ordered GaP₀.₆As₀.₄ (#160) (-1.5% biaxial strain in the (0001) plane) was studied in DFT (PBE), where its relative change in the (0001) interplanar spacing equals 0.640 %.
Within PBE+D3(BJ), ordered SnSSe₀.₅Te₀.₅ (#156) (+1.5% biaxial strain in the (0001) plane) is found to have a relative change in the (0001) interplanar spacing of -1.300 %.
Within DFT (PBEsol), MoN (#194) (+0.8% biaxial strain in the (0001) plane) is found to have a relative change in the (0001) interplanar spacing of -0.440 %.
Within rev-vdW-DF2, ScGe₂SbTe₅ (#156) (+1.5% biaxial strain in the (0001) plane) is found to have a relative change in the (0001) interplanar spacing of -1.221 %.
Within DFT (PBE), Ga2AlSb3 (P3m1) (+0.8% biaxial strain in the (0001) plane) is found to have a relative change in the (0001) interplanar spacing of -0.212 %.
Within rev-vdW-DF2, trigonal Ge₂Sb₂Te₅ (-3% biaxial strain in the (0001) plane) is found to have a relative change in the (0001) interplanar spacing of 2.925 %.
Within DFT (LDA), EuGe2 (P6/mmm) (+1% biaxial strain in the (0001) plane) is found to have a relative change in the (0001) interplanar spacing of -0.574 %.
Within DFT (PBE), ordered Ta₀.₂Nb₀.₈C (#166) (+1.5% biaxial strain in the (0001) plane) is found to have a relative change in the (0001) interplanar spacing of -1.056 %.
Sn₃S₅Se (#156) (-1.5% biaxial strain in the (0001) plane) was studied in PBE+D3(BJ), where its relative change in the (0001) interplanar spacing equals 1.330 %.
Within PBE+D3(BJ), ScVSe2Te2 (P-6m2) (-1% biaxial strain in the (0001) plane) is found to have a relative change in the (0001) interplanar spacing of 0.362 %.
Al2PAs (P3m1) (+3% biaxial strain in the (0001) plane) was studied in DFT (PBE), where its relative change in the (0001) interplanar spacing equals -1.296 %.
Within DFT (r2SCAN), Cs₄CdNi₃F₁₂ (#166) (+2.4% biaxial strain in the (0001) plane) is found to have a relative change in the (0001) interplanar spacing of -1.690 %.
Within DFT (PBEsol), ScGaO₃ (#194) (+2% biaxial strain in the (0001) plane) is found to have a relative change in the (0001) interplanar spacing of -2.083 %.
Within DFT (PBE), beta-Si₃N₄ (+0.5% biaxial strain in the (0001) plane) is found to have a relative change in the (0001) interplanar spacing of -0.198 %.
MgTi₄O₈ (#166) (-0.8% biaxial strain in the (0001) plane) was studied in DFT (r2SCAN), where its relative change in the (0001) interplanar spacing equals 0.566 %.
Ge3Si5 (P3m1) (-2% biaxial strain in the (0001) plane) was studied in DFT (PBE), where its relative change in the (0001) interplanar spacing equals 0.643 %.
Within PBE+D3(BJ), 2H-WSe₂ (+1.6% biaxial strain in the (0001) plane) is found to have a relative change in the (0001) interplanar spacing of -0.599 %.
ordered In₁.₅Al₀.₅O₃ (#146) (+0.8% biaxial strain in the (0001) plane) was studied in DFT (PBEsol), where its relative change in the (0001) interplanar spacing equals -0.731 %.
Within DFT (PBEsol), In₄Al₃P₃As₄ (#160) (+1% biaxial strain in the (0001) plane) is found to have a relative change in the (0001) interplanar spacing of -0.571 %.
ordered ZnS₀.₅Se₀.₅ (#156) (-0.8% biaxial strain in the (0001) plane) was studied in DFT (r2SCAN), where its relative change in the (0001) interplanar spacing equals 0.440 %.
rhombohedral double perovskite Ba₂BiTaO₆ (-1% biaxial strain in the (0001) plane) was studied in DFT (PBE), where its relative change in the (0001) interplanar spacing equals 1.034 %.
Within DFT (PBE), SnSi7C8 (R3m) (+1% biaxial strain in the (0001) plane) is found to have a relative change in the (0001) interplanar spacing of -0.211 %.
MnBi₂Se₂Te₂ (#160) (+2% biaxial strain in the (0001) plane) was studied in rev-vdW-DF2, where its relative change in the (0001) interplanar spacing equals -2.209 %.
ordered Hf₀.₅Zr₀.₅N (#187) (+3% biaxial strain in the (0001) plane) was studied in DFT (PBE), where its relative change in the (0001) interplanar spacing equals -1.161 %.